Computed values

1. Y6Si3TeS2 (No. 12): WC (remark: doubtful: it includes the strain energy of another functional's geometry) mixing energy relative to Y2SiTe and Y2SiS in the P4/mmm structure 8.721 meV per atom